Simulation summary

1. orthorhombic InTl (110) (Imma), 5.6 Å film: MACE-MPA-0 (machine-learned potential) γ_surf 0.28 J m⁻²
2. Ga5P3As2 (I-4m2), (100) surface, 4.0 Å film: DFT (r2SCAN) (remark: doubtful: it includes the strain energy of another functional's geometry) γ_surf 0.63 J m⁻²
3. trigonal GaIn2P3 (11-20) (P3m1), 4.1 Å film: DFT (PBEsol) γ_surf 0.56 J m⁻²
4. monoclinic CaBAs (010) (C2/m), 5.3 Å film: DFT (r2SCAN) (remark: doubtful: the cells may differ in a second way, such as a distortion that only some of them made, so their differences needn't come from the stated change) γ_surf 0.07 J m⁻²
5. rhombohedral PtTe (11-20) (R-3m), 7.9 Å film: PW91 (remark: doubtful: it includes the strain energy of another functional's geometry) γ_surf 0.79 J m⁻²
6. tetragonal SnMnGe (100) (P4/nmm), 6.5 Å film: DFT (PBE) (remark: not the ground state) γ_surf 0.62 J m⁻²
7. half-Heusler ScPdSb (F-43m), (110) surface, 6.7 Å film: DFT (r2SCAN) γ_surf 1.34 J m⁻²
8. MgZnO2 (R3m), (11-20) surface, 6.5 Å film: DFT (PBE) γ_surf 1.09 J m⁻²
9. alpha-strontium disilicide (001), 8.2 Å film: revPBE (remark: doubtful: it includes the strain energy of another functional's geometry) γ_surf 0.74 J m⁻²
10. rhombohedral ordered InP0.5As0.5 (11-20) (R3m), 8.6 Å film: r2SCAN+D3(BJ) (remark: doubtful: it includes the strain energy of another functional's geometry) γ_surf 0.73 J m⁻²
11. hexagonal Mo3NaSe3 (0001) (P6_3/m), 6.7 Å film: DFT (PBE) (remark: doubtful: it includes the strain energy of another functional's geometry) γ_surf 0.92 J m⁻²
12. Ta2AsP (P-6m2), (11-20) surface, 6.7 Å film: DFT (PBE) γ_surf 2.15 J m⁻²